First-principles data

Within r²SCAN, BiPtSbO6 in P-31c (at 300 K) is found to have a lattice contribution to the thermal conductivity of 7.9 W/m-K, an isotopically pure κ_ph of 7.9 W/m-K, a polycrystalline lattice thermal conductivity (100 nm grain size) of 5.3 W/m-K, a lattice thermal diffusivity of 3.4 mm²/s, a C_V per unit volume of 2.36 MJ/(m³ K) and a heat-capacity-weighted anharmonic linewidth (% of frequency) of 0.96.